PET-OMAD-S (machine-learned potential) gives LiPt2Zr in Fm-3m, cubic (at 4 GPa) (remark: without LO-TO splitting) a highest-frequency Γ mode without LO–TO splitting of 391 cm⁻¹. DFT-LDA gives N2SiZn in P3m1, trigonal (at 1.5 GPa) a V/N of 10.1 Å3/atom. GW (G0W0@PBE) predicts that Sc2AlN3 in P-3m1 has a computed band-gap energy of 1.37 eV. GGA-PBEsol gives CuIInP in I2_12_12_1, orthorhombic (+3% biaxial strain in the (100) plane) an energy relative to the unstrained structure of 6.513 meV atom⁻¹ and an average in-plane stress (tensile positive) of 1.315 GPa.